First-principles data

According to WC, ScNi5 (space group P6/mmm) has a net spin moment of 0.21 Bohr magnetons per atom.
At the DFT-PBEsol level, the (100) surface plane of SrRuFeGe2 (space group I-4m2, tetragonal) (6.1 Å film) shows a net spin moment of 0.46 Bohr magnetons per atom.
According to DFT-HSE06, VFe2Pt3 (space group P4/mmm, tetragonal) has a net spin moment of 1.14 Bohr magnetons per atom.
According to DFT-HSE06, the (100) surface of GdCu2Ge2 (space group I4/mmm) (4.0 Å film) has a net spin moment of 1.43 Bohr magnetons per atom.
At the DFT-HSE06 level, the (111) surface plane of Co3Ni (space group Pm-3m, cubic) (10.0 Å film) (remark: doubtful: the cells may be in different spin or electronic states, so their differences needn't come from the stated change) shows a net spin moment of 1.62 Bohr magnetons per atom.
At the DFT-PBEsol level, NdH2O2Cl (space group P2_1/m, monoclinic) shows a net spin moment of 0.50 Bohr magnetons per atom.
At the DFT (LDA) level, the (100) surface plane of VPd5 (space group Cmmm, orthorhombic) (3.8 Å film) shows a net spin moment of 0.17 Bohr magnetons per atom.
According to DFT-PBEsol, CoPt2Ni (space group R-3m, rhombohedral) has a net spin moment of 0.78 Bohr magnetons per atom.